Calculated properties

alpha-quartz silicon(IV) oxide, Vac<sub>O</sub>–Vac<sub>Si</sub> pair, charge state 0 | DFT-r2SCAN (remark: the pair came apart as it relaxed) | Bader charge of O (one atom 0.9 Å from the defect's centre) -1.59 e | Bader charge of Si (one atom 1.6 Å from the defect's centre) 3.21 e | Bader charge of O (one atom 2.3 Å from the defect's centre) -0.78 e | Bader charge of O (one atom 2.5 Å from the defect's centre) -1.60 e | Bader charge of Si (one atom 2.5 Å from the defect's centre) 3.21 e | Bader charge of O (one atom 2.7 Å from the defect's centre, the lower in value of 2 sorts there) -1.61 e